DFT results

rev-vdW-DF2 run on Ga2InSSeTe (space group No. 8) finished: atomic volume = 27.8 Å^3/atom
r²SCAN run on Mn3P4Ru3Zn (space group No. 187) finished: average DOS within approximately ±0.4 eV of the Fermi level = 0.453 states/eV per atom, spin polarisation in the vicinity of the Fermi level = -10.03 %, largest atomic spin magnetic moment = 3.220 Bohr magnetons
r²SCAN run on Ag2AuCa4 (space group No. 166), point defect Cd_Ag, 1 in 8 finished: lattice constant a = 5.177 angstrom, c-axis lattice parameter = 25.41 angstrom, average nearest-neighbor distance at the 8-coordinate dopant site = 3.216 angstrom, relative variation of the volume per atom = 0.816 %
HSE run on AsSb2Sn3 (space group No. 139), (110) facet, 12.0 Å film finished: average DOS within approximately ±0.2 eV of the Fermi level = 0.325 states/eV per atom
r²SCAN run on ScIn2AlO6 (space group R3) finished: lattice constant a = 5.283 angstrom, c-axis lattice parameter = 14.09 angstrom
r²SCAN run on Hg5Mn2 (space group No. 127), (100) facet, 9.7 Å film finished: surface energy γ = 0.53 J m⁻²
GGA-PBEsol run on Ga2MnPd (space group No. 123) finished: atomic volume = 13.5 Å^3/atom
LDA run on MgPt2Sc2 (space group No. 127) (remark: doubtful) finished: average DOS within approximately ±0.2 eV of the Fermi level = 0.864 states/eV per atom
GGA-PBEsol run on AuCu2Zn, thin (100)-oriented layer, about 8 Å thick, with Hg for the outermost Au finished: mean NN distance = 2.598 angstrom, out-of-plane distance between the outermost atoms = 6.174 angstrom, minimum distance d_min from a substitution site to any atom in the rest of the slab = 2.709 angstrom
vdW-DF2 run on F6HHgLi2 (space group No. 12), point defect Li_i (q = 0), 30-atom cell finished: average DOS within approximately ±0.4 eV of the Fermi level = 0.207 states/eV per atom
HSE run on Au2InNi (space group No. 123), point defect In_Ni (q = 0), 32-atom cell, from the pure elements (remark: doubtful: it includes the strain energy of another functional's geometry) finished: defect formation enthalpy ΔHf = 0.44 eV
r²SCAN run on CaRhSi (space group No. 129), (100) facet, 6.1 Å film finished: work function φ = 3.52 eV
MACE-MPA-0 (machine-learned potential) run on Hf3MnSn2Zr3 (space group No. 189) finished: G_VRH = 45.25 GPa, E_VRH = 117.8 GPa, C11 = 159.4 GPa, C12 = 69.18 GPa, C13 = 82.57 GPa, C33 = 113.4 GPa
PBEsol+SOC run on AgFe2Pd8 (space group No. 12), (100) facet, 6.6 Å film finished: surface energy γ = 2.12 J m⁻²
HSE run on CrIr2Rh (space group No. 119), point defect V_Ir (q = 0) (site 1 of 2), 32-atom cell, from the pure elements (remark: doubtful: it includes the strain energy of another functional's geometry) finished: defect formation enthalpy ΔHf = 2.09 eV
HSE run on AgAu6Zr (space group No. 12), point defect Zr_Ag (q = 0), 32-atom cell finished: average DOS within approximately ±0.4 eV of the Fermi level = 0.341 states/eV per atom